Compound & Space group & Case & Theory & Remark & Result \\
\hline
CaMgSi2O6 & C2/c & electrons & HSE06+SOC & - & Seebeck coefficient at 900 K (doping 1e+18 per cm³) -542 μV/K; Seebeck coefficient at 900 K (doping 1e+19 per cm³) -345 μV/K; Seebeck coefficient at 900 K (doping 1e+20 per cm³) -162 μV/K \\
Ag$_{2}$AlBSe$_{4}$ & I$\bar{4}$, tetragonal & evaluated at temperature T = 300 K & r2SCAN & - & median free path (heat carriers) 4.5 nm; median speed (heat carriers) 1.3 km/s; median lifetime (heat carriers) 3.8 ps \\
Zn2GeO4 & R-3 & holes & HSE06+SOC & - & Seebeck coefficient at 300 K (doping 1e+18 per cm³) 768 μV/K; Seebeck coefficient at 300 K (doping 1e+19 per cm³) 570 μV/K; Seebeck coefficient at 300 K (doping 1e+20 per cm³) 371 μV/K; Seebeck coefficient at 300 K (doping 1e+21 per cm³) 171 μV/K \\
Sr$_{2}$Ti$_{4}$O$_{9}$F$_{2}$ & C2/m, monoclinic & evaluated at temperature T = 300 K & r2SCAN & - & median free path (heat carriers) 3.6 nm; median speed (heat carriers) 2.9 km/s; median lifetime (heat carriers) 2.0 ps \\
orthorhombic lithium titanyl phosphate & - & conduction-band electrons & r2SCAN+SOC & The electrons are so heavy that they may hop rather than move in bands, which the calculation assumes & Seebeck coefficient at 600 K (doping 1e+18 per cm³) -848 μV/K; Seebeck coefficient at 600 K (doping 1e+19 per cm³) -650 μV/K; Seebeck coefficient at 600 K (doping 1e+20 per cm³) -452 μV/K; Seebeck coefficient at 600 K (doping 1e+21 per cm³) -253 μV/K \\
Ca$_{6}$Se$_{5}$S & C2/m, monoclinic & p-type carriers & r2SCAN+SOC & - & Seebeck coefficient at 900 K (doping 1e+18 per cm³) 645 μV/K; Seebeck coefficient at 900 K (doping 1e+19 per cm³) 448 μV/K; Seebeck coefficient at 900 K (doping 1e+20 per cm³) 256 μV/K; Seebeck coefficient at 900 K (doping 1e+21 per cm³) 108 μV/K \\
Rb3NaBe2F8 & P-3m1 & holes & HSE06+SOC & The holes are so heavy that they may hop rather than move in bands, which the calculation assumes & highest power factor over relaxation time (300 K) 7.3 ×10¹⁰ W/(m K² s); highest power factor over relaxation time (600 K) 7.0 ×10¹⁰ W/(m K² s); highest power factor over relaxation time (900 K) 6.6 ×10¹⁰ W/(m K² s) \\
platinum cobaltate delafossite & - & - & r2SCAN+U & - & rms displacement along one axis at 298 K (Co) 0.047 Å; rms displacement along one axis at 298 K (Pt) 0.052 Å; rms displacement along one axis at 298 K (O) 0.057 Å \\
Sc$_{2}$GeSe$_{4}$ & Fd$\bar{3}$m, cubic & - & r2SCAN and r2SCAN+rVV10 & - & static permittivity 21 \\
Mn$_{2}$Au & I4/mmm, tetragonal & - & r2SCAN & - & rms displacement along one axis at 298 K (Mn) 0.082 Å; rms displacement along one axis at 298 K (Au) 0.083 Å \\
BaSr$_{2}$Al$_{2}$Sn$_{2}$ & Immm, orthorhombic & - & PBEsol+SOC & - & electron phonon coupling lambda 0.25; three lowest branches share of lambda 10 %; superconducting temperature 0.00 K; superconducting temperature anisotropic 0.00 K; Sommerfeld coefficient with phonon enhancement 6.1 mJ/(K² mol of formula units); states of both spins at Fermi level 0.30 per eV per atom \\
Sm$_{3}$TaO$_{7}$ & C222$_{1}$, orthorhombic & - & r2SCAN & signs depend on the cell's orientation & piezoelectric strain coefficient (d14) -1.6 pC/N; piezoelectric strain coefficient (d25) 0.5 pC/N; piezoelectric strain coefficient (d36) -3.1 pC/N \\
ZnSnAsP & Cc, monoclinic & evaluated at temperature T = 600 K & r2SCAN & - & lattice thermal conductivity 9.9 W/(m K); isotopically pure lattice thermal conductivity 10 W/(m K); lattice thermal conductivity in 100 nm grains 4.0 W/(m K); lattice thermal diffusivity 5.8 mm²/s; isochoric heat capacity 1.70 MJ/(m³ K); heat capacity weighted anharmonic linewidth percent of frequency 2.0 \\
GeP$_{7}$ & P2$_{1}$/c, monoclinic & - & HSE06+SOC & - & undoped Seebeck coefficient (600 K) 138 μV/K; undoped Seebeck coefficient (900 K) 130 μV/K \\
Cd$_{4}$Be$_{3}$Si$_{3}$O$_{12}$Se & P$\bar{4}$3n, cubic & - & r2SCAN & - & vibrational free energy (50 K) 85 meV/atom; vibrational free energy (100 K) 83 meV/atom; vibrational free energy (200 K) 74 meV/atom; vibrational free energy (298 K) 59 meV/atom; vibrational free energy (600 K) -21 meV/atom; vibrational free energy (1000 K) -178 meV/atom \\
Bi$_{3}$Zn$_{2}$Ta$_{3}$O$_{14}$ & R$\bar{3}$m, rhombohedral & - & r2SCAN & has imaginary modes & electronic permittivity 5.93; refractive index 2.43; birefringence 0.091; reflectance below the gap 0.174; electronic polarisability 41.9 Å³ per formula unit; highest polar longitudinal frequency 715 cm-1 \\